Calculated properties

| compound | system | functional | TS distance between the Si and Ge atoms that become bonded [Å] | TS distance between the Cl and H atoms that become bonded [Å] | R(Si-Cl) in the transition-state geometry, bond broken [Å] | R(Ge-H) in the transition-state geometry, bond broken [Å] | lower-bound estimate of the transition structure's imaginary frequency [1/cm] |
|---|---|---|---|---|---|---|---|
| Ge(001) surface with a 2×1 surface unit cell and H termination | reaction SiHCl3(g) + H* → SiHCl2* + HCl(g) (exchange with a surface group; the two bonds swap partners) at a surface Ge atom, A = 2.56 nm² per surface cell | r2SCAN+rVV10 | 2.78 | 1.87 | 2.85 | 1.85 | 570 |